Sr2NaAsI2 (P-3m1, no. 164) was studied in r²SCAN, where its net magnetic moment equals 0.00 μB per atom.

Within r²SCAN, Mn3W2Li4H18 (Imm2, no. 44) is found to have a formation energy of -0.07 eV per atom.

AlGaZnAs2Se (P3m1, no. 156) (light: 638, lifetime: 1, gap: G0W0, bands: semilocal) was studied in G₀W₀@r2SCAN, with r2SCAN's spin-orbit correction, where its calculated band gap in the cell equals 1.95 eV.

Within HSE, Ge2O6Te (P31m, no. 157) is found to have a calculated band gap of 3.24 eV.

Within r²SCAN, PtSr3Te4 (Pmma, no. 51) is found to have a formation energy of -1.46 eV per atom.

CeVO4 (P2/c) was studied in r²SCAN, where its formation energy equals -3.15 eV per atom.

GaZrSi2 (Pmmn, no. 59) was studied in r²SCAN, where its volume equals 17.2 Å³ per atom.

Within r²SCAN, NiVY (P4/nmm, no. 129) is found to have a formation energy of -0.11 eV per atom.